First-principles data

Crystal, Space group, Case, Functional, "Mean distance from O to 3 In neighbours (for the other of the defect's two O, 64-site cell, one k-point) [Å]", "Mean distance from O to 3 In neighbours (for one of the defect's two O, 64-site cell, one k-point) [Å]"
zinc-blende indium phosphide, F4̄3m, "pair made of phosphorus-site oxygen and phosphorus-site oxygen (O_P–O_P), charge 0, C2v symmetry", HSE06 at r²SCAN's lattice, 2.214, 2.204